Calculations on a single Ir adatom at a B step (with a triangular microfacet) of Pt(111) with DFT-PBEsol (remark: the same calculation in r2SCAN+rVV10 missed its lab check on barriers; functionals disagree on its spin) yield an upper-terrace surface diffusion activation energy, hop mechanism of 0.276 eV, a step-edge diffusion barrier (hopping along the step's foot) of 0.843 eV, an activation energy for hopping down over the step edge, starting at the upper edge of 0.860 eV, an E_ES (hopping), descent saddle relative to terrace saddle of 0.212 eV, an exchange barrier for interlayer transport down the step, measured from the upper-edge site of 0.459 eV and an Ehrlich–Schwöbel barrier via atomic exchange (saddle-point energy at the step minus that on the terrace) of -0.189 eV.